DFT results

Task: estimate the r2SCAN+rVV10 result for the band of the symmetric N-H stretch of weakly hydrogen-bonded NH2 bonded to Si (7 modes per cell) at the reacting site before the step N-H* + HfI4 → N-HfI3* + HI on (0001) face of beta-Si3N4 carrying 6.0 NH2 sites and 6.0 NH sites per nm² (1.5 nm² cell).
Answer: average length of the stretching bonds 1.011 Å, k∥ (Cartesian, interatomic, along the bond) 41.8 eV/Å² and H-bond length d(H···N) 2.24 Å

Q: What does rev-vdW-DF2 give for the band of the O-H stretch of weakly hydrogen-bonded OH bonded to Si (the lower in wavenumber of 2 such; 2 modes per cell) at the reacting site before the step O-SiMe3* + Si2Cl6 → O-Si(SiCl3)Cl2* + SiMe3Cl (earlier: SiMe3(NMe2) binds at O-H and loses NMe2 as HNMe2; SiCl3 = trichlorosilyl) on α-cristobalite SiO2(101) with 4.9 single silanols per nm² (1.6 nm² cell)?
A: The average length of the stretching bonds is 0.981 Å.